Q: What does r2SCAN ΔSCF give for Ga_Zr-Nb_Zr in monoclinic zirconium oxide [P2₁/c] (charge 0, atom: O with 1 Ga at 2.02 Å, 1 Nb at 2.05 Å and 1 Zr at 2.13 Å, 2.0 Å from the defect) (remark: such values missed their lab check)?
A: The core-level O 1s binding-energy shift (relative to the same site in the perfect crystal) is 0.06 eV, the core-level O 1s binding-energy shift (relative to the mean over O's sites in the perfect crystal) is -0.16 eV, the initial-state part of the O 1s shift (relative to the same site in the perfect crystal) is 0.25 eV and the final-state (screening) part of the O 1s shift (relative to the same site in the perfect crystal) is -0.19 eV.

Task: estimate the result of a collision-limit estimate on ωB97M-V//PBE0-D3(BJ) for the gas-phase reaction W(CO)5(NMe3) → W(CO)4(NMe3) + CO (remark: not checked against measurements).
Answer: log10 of an upper bound on the high-pressure rate constant in s⁻¹ (200 °C) 0.4, log10 of an upper bound on the high-pressure rate constant in s⁻¹ (300 °C) 3.5 and log10 of an upper bound on the high-pressure rate constant in s⁻¹ (400 °C) 5.7